Within r2SCAN+U, AcMnTeO6 (space group Cc) is found to have an energy above the hull (EAH) of 0.0 meV/atom, a volumetric mass density of 6.57 g cm⁻³ and a formation energy with SOC of -2.287 eV per atom. Within r2SCAN meta-GGA, Al₂AuTi (space group P4/mmm) is found to have a B_0 of 137 GPa. Cu₄Sc₅Zr (space group P4/mmm) was studied in r2SCAN meta-GGA, where its stiffness coefficient c11 equals 140 GPa, its stiffness coefficient c12 equals 61.6 GPa, its stiffness coefficient c13 equals 60.4 GPa, its stiffness coefficient c33 equals 135 GPa, its stiffness coefficient c44 equals 50.2 GPa and its stiffness coefficient c66 equals 42.7 GPa. Co5Ga3 (space group Cmmm) was studied in r2SCAN meta-GGA, where its stiffness coefficient c44 equals 50.1 GPa, its stiffness coefficient c55 equals 130 GPa and its stiffness coefficient c66 equals 131 GPa.